At the HSE level, rhombohedral ZnAlSbSe (R3m, no. 160) shows a formation energy of -0.6 eV/atom.
At the PET-OMAD-S (machine-learned potential) level, Mo3RuIrPt (Amm2) (at 8 GPa) shows a volume of 14 Å³/atom.
At the HSE level, orthorhombic CV2 (Pbcn, no. 60) (external pressure of 5 GPa) shows a computed band gap of 0.0 eV. Measurements on VC0.5 (alloy, orthorhombic, Pbcn) at ambient pressure find a band gap of 0 eV (a metal, no gap).
According to HLE16, orthorhombic InGa2Sc3N6 (Amm2, no. 38) ((001) in-plane biaxial strain of +2%) has a computed smallest direct gap of 0.706 eV.